We ran r2SCAN+U on HfV$_3$O$_9$ [C2] and found that its calculated band gap is 1.57 eV.